Compound & Space group & Theory & Remark & Highest Γ-point phonon frequency [cm⁻¹] \\
\hline
CaGa$_2$Sb & P4/mmm & SevenNet-l3i5 (machine-learned potential) & without LO-TO splitting & 155 \\